DFT results

crystal, symmetry, case, functional, result
Ba6Sn2NI, P21/c, -, HSEsol, net magnetic moment 0.00 μB/atom
Ca2AlGeO6, Fm-3m, -, G₀W₀@r²SCAN, narrowing of the bands at the Fermi level by G0W0 from r2SCAN 10 %; occupied bandwidth by G0W0 from r2SCAN 7.54 eV; quasiparticle weight Z at the Fermi level by G0W0 from r2SCAN 0.50
TaSi2P4, R3m, -, r²SCAN+D4, exfoliation energy 17.8 meV/Å²
PbPtSe3, Pnma, "temperature: 600, bands: hse06, carriers: electrons, doping: 19", perturbation theory (r²SCAN), "electronic permittivity, as AMSET was given it 18.9"
Nb6PbSi, F4132, -, DFT-r2SCAN, bulk modulus 166 GPa
Tl2Ti2O7, P21, -, DFT-r2SCAN, formation energy -2.10 eV/atom
Ti3AlO, Cmcm, -, "phonons alone in r²SCAN, at 300 K", mean free path of electrons at 300 K 3.8 nm; phonon-limited resistivity at 300 K 48.96 μΩ cm
Gd2Te2O7, Fd-3m, -, DFT-r2SCAN, bulk modulus 153 GPa
TlGaO2, R32, -, DD-RSH-CAM with spin-orbit coupling, calculated band gap 3.39 eV
Lu2CO, P4/mmm, -, G₀W₀@r²SCAN, lifetime of electrons at 2 eV by G0W0 8.2 fs; inelastic mean free path of electrons at 2 eV by G0W0 6.5 nm; inelastic mean free path of electrons at 5 eV by G0W0 1.5 nm; lifetime of holes at 2 eV by G0W0 6.4 fs; inelastic mean free path of holes at 2 eV by G0W0 3.0 nm
CaCo5O10, P1, -, r²SCAN+U, net magnetic moment 0.12 μB/atom
Co9Al7, Pm-3m, -, DFT-r2SCAN, density 6.55 g/cm³; energy above competing phases 33 meV/atom; cohesive energy 4.67 eV/atom; states at Fermi level 0.36 per eV per atom